{"compound": "Sc2Ag3Ga2", "space_group": "Cmmm", "method": "r²SCAN", "mean atomic volume [Å^3/atom]": 18.2}
{"compound": "Ag3Cu2", "space_group": "R-3m", "method": "r²SCAN", "unit-cell edge length a [Å]": 2.811, "lattice parameter c [Å]": 33.15, "ρ [g/cm^3]": 9.901, "average nearest-neighbor distance [Å]": 2.630, "shortest interatomic distance [Å]": 2.470}
{"compound": "Y4PtIn3", "space_group": "P4/mmm", "method": "HSE06", "electronic DOS in a window of about ±0.2 eV centered on the Fermi energy [states/eV per atom]": 0.459}
{"compound": "IrGa2O6(001) surface", "space_group": "Pnnm", "system": "12.5-Å-thick slab", "method": "r²SCAN+D3(BJ)", "surface energy γ [J m-2]": 1.85}